crystal	symmetry	case	method	result
BaYZn$_{4}$	#71	on the lattice of CaYZn4	DFT (PBEsol)	DOS within ~0.2 eV of E$_{F}$ 0.816 states/eV per atom
TaInO2	R-3m	-	DFT-LDA	DOS within ~0.2 eV of E$_{F}$ 0.372 states/eV per atom; mean magnitude of the group velocity on the Fermi surface 6.271 10⁵ m/s
BaPtNiAs$_{2}$	#119	-	r2SCAN+rVV10	DOS within ~0.2 eV of E$_{F}$ 0.748 states/eV per atom
WC-type molybdenum monophosphide	-	+1.6% uniaxial strain along [1-100]	OFR2	DOS within ~0.2 eV of E$_{F}$ 0.413 states/eV per atom; mean magnitude of the group velocity on the Fermi surface 5.878 10⁵ m/s; strain energy 3.046 meV atom⁻¹; tension-positive uniaxial stress 4.442 GPa